At the rev-vdW-DF2 level, MnS2 in P-3m1 (under biaxial strain of +1.2% in the (0001) plane) shows a lattice parameter a of 3.358 Å, a unit cell dimension c of 5.276 Å, a mass density of 3.837 g cm⁻³, a mean nearest-neighbour (NN) spacing of 2.331 Å, a minimum first-shell coordination distance d_min of S of 2.331 Å and a first-shell S bond distance (max.) of 2.331 Å. When unstrained MnS2 (hauerite, Pa-3) is measured, the density is 3.47 g/cm³ (natural mineral, specific gravity, 2.62% Fe).
At the DFT (PBEsol) level, BaAg2ZrTeS2Se in P1 shows a volume per atom of 26.6 Å³ per atom.
According to HSE06+BSE, YLuC3N6 in Cm (constrained to the YScC3N6 lattice) (remark: doubtful) has an exciton binding energy (lowest direct state) of 0.779 eV and a lowest bright exciton energy of 3.086 eV.
According to PET-OMat-S (machine-learned potential), ordered In0.25Ga0.75As0.5Sb0.5 in Pmm2 (remark: without LO-TO splitting) has a top zone-centre optical mode of 225 cm⁻¹.
At the r2SCAN meta-GGA level, ordered NaPt2Se0.5S2.5 in Cm shows an enthalpy of formation of -0.73 eV per atom.
At the HISS level, TlErS2 in P63/mmc shows a total magnetic moment per atom of 0.74 Bohr magnetons per atom.
At the r2SCAN meta-GGA level, BaSrHgGe in F-43m (constrained to the BaSrHgSn lattice) shows a computed min. direct gap of 0.564 eV.
According to HISS, V3Ga in P63/mmc has a volume per atom of 13.4 Å³ per atom.